formula	space group	method	intraband plasma frequency [eV]	rms electron group velocity at EF [×10⁵ m/s]	λ × ρ0 [×10⁻¹⁶ Ω m²]	lowest plasma frequency ωp [eV]	max. plasma freq. [eV]	ρλ product along the best axis [×10⁻¹⁶ Ω m²]
Mg₂Ru₂SnGe	P4mm	DFT (r2SCAN)	2.58	3.74	29.6	1.06	3.07	21.3
Hf₄Ni₃Al₁₆	P4/mmm	DFT (r2SCAN)	3.82	4.95	18.0	3.14	4.12	15.9
YMg₄Pd₅	P4/mmm	DFT (r2SCAN)	5.64	7.21	12.1	5.57	5.67	11.8
NiPd4AlAs	P4/mmm	DFT (r2SCAN)	3.10	5.70	31.9	2.90	3.45	27.2
YZrCu	P4/nmm	DFT (r2SCAN)	1.95	2.68	38.4	1.64	2.09	34.4
Ca₂NiRhN₂	Pmmm	DFT (r2SCAN)	4.95	5.84	12.3	1.30	6.32	8.00
CaFe₄Al₈	I4/mmm	DFT (r2SCAN)	3.96	4.38	15.9	3.15	4.31	13.7
ScZnAlSn	Pmmm	DFT (r2SCAN)	5.97	8.08	12.3	5.74	6.21	10.8
MoCo2Pt	I-4m2	DFT (r2SCAN)	3.95	3.96	13.7	3.36	4.21	11.8
Ac₂HgO₂	I4/mmm	r2SCAN+rVV10	3.42	4.75	24.0	2.16	3.90	19.0
CeTeSe	Immm	r2SCAN+rVV10	3.05	3.26	44.6	0.24	5.24	19.1
ZnSn₂Bi	R3m	r2SCAN+rVV10	6.68	10.5	12.4	5.97	7.92	8.90
Ti2CoPd9	P4/mmm	DFT (r2SCAN)	2.47	2.31	21.6	1.85	2.73	17.7
TiPd₆Al₂	C2/m	DFT (r2SCAN)	3.91	4.43	15.4	3.42	4.15	14.1
La₂Zn₆Si₃	P6̄2m	DFT (r2SCAN)	1.36	3.62	114	1.23	1.58	93.5
Y₂Zn₂In	Cmmm	DFT (r2SCAN)	4.24	4.65	13.4	3.60	4.86	10.0
Ca₂Ag₅Zn₂	P4/mmm	DFT (r2SCAN)	5.94	8.69	13.0	4.74	6.46	11.4
Sc2ZrIn3	P4/mmm	DFT (r2SCAN)	3.81	4.57	16.8	2.99	4.16	14.2
YPuAs₂	R3̄m	DFT (r2SCAN)	1.50	5.13	115	1.45	1.53	112
ZrGa₂Al	I4̄m2	DFT (r2SCAN)	5.05	7.90	15.7	4.68	5.23	15.1
V₆MnGa	Amm2	DFT (r2SCAN)	3.02	2.25	13.4	2.75	3.40	11.0
La2GeSb	Cmcm	r2SCAN+rVV10	2.33	3.63	34.6	1.89	2.96	20.6
CuInGa	P4/nmm	DFT (r2SCAN)	8.11	12.3	9.49	7.87	8.24	9.25
ZrCuAu	I4mm	DFT (r2SCAN)	2.85	4.10	26.8	2.33	3.07	22.1